Calculated properties

DFT-r2SCAN gives LaMg4Ag5 (P4/mmm) a wavelength of the reflectance dip of 630 nm and a R at the reflectance dip of 71 %.